Compound, Space group, Functional, net magnetization [μ_B/atom]
OsP4Si2, Cmc2_1, DFT (r2SCAN), 0.0